Formula, Space group, Method, Result
ordered Zr0.5Ti0.5Te2, P2/m, vdW-DF3-opt2, average volume per atom 27.9 Å3/atom
Ta16C8SbAs7, P-6m2, DFT (r2SCAN), elastic shear modulus 131 GPa; Young's modulus of elasticity 330 GPa